Simulation summary

Cs2NaCrI6 in P-3m1
functional: DFT-LDA
hole effective mass m_h* harmonically averaged over directions: 1.077 m_0
maximum local spin moment: 2.859 μ_B